Computed values

## Al2CuNi2 [R3m, No. 160], Vac_Cu^0 center, 35-atom host supercell, chemical potentials taken from the elemental phases
BEEF-vdW results
remark: doubtful: it includes the strain energy of another functional's geometry
formation enthalpy: 1.10 eV

## CaNPt [P42/mmc, No. 131], N_i^0 center, 24-atom host supercell, chemical potentials taken from the elemental phases
PBEsol results
remark: doubtful
formation enthalpy: 1.95 eV

## Fe4ScSi2 [P42/mnm, No. 136], Vac_Fe^0 center, 28-atom host supercell, chemical potentials taken from the elemental phases
HSE06 results
remark: doubtful: it includes the strain energy of another functional's geometry
formation enthalpy: 0.79 eV

## Pt2Se3Te [P2/m, No. 10], Vac_Se^0 center (site 3 of 3), 24-atom host supercell, chemical potentials taken from the elemental phases
optB86b-vdW results
remark: doubtful: it includes the strain energy of another functional's geometry
formation enthalpy: 1.94 eV

## As2In3Sb [P-3m1, No. 164], In_As^0 center, 24-atom host supercell, chemical potentials taken from the elemental phases
r2SCAN results
remark: doubtful: it includes the strain energy of another functional's geometry
formation enthalpy: 0.81 eV

## InMg3Zn [C2/m, No. 12], Vac_Mg^0 center (next to 3 In, 7 Mg and 3 Zn), 30-atom host supercell, chemical potentials taken from the elemental phases
PBEsol results
formation enthalpy: 0.75 eV

## BLa2Pd6Sn [C2/m, No. 12], La_Pd^0 center, 30-atom host supercell, chemical potentials taken from the elemental phases
HSE06 results
remark: doubtful: it includes the strain energy of another functional's geometry
formation enthalpy: 0.55 eV

## GeSi [Amm2, No. 38], Ge_i^0 center, 32-atom supercell at +1.5% equibiaxial strain parallel to (10-10), Ge-rich growth conditions
PET-OMat-S (machine-learned potential) results
formation enthalpy: 3.27 eV